[GAM] Sc2ZnAl (space group P4/mmm, #123): bulk modulus = 85 GPa
[vdW-DF-cx] TiMn2Pt (space group P4/mmm), spins up-down-up-down: magnetic moment = 0.0 μB/atom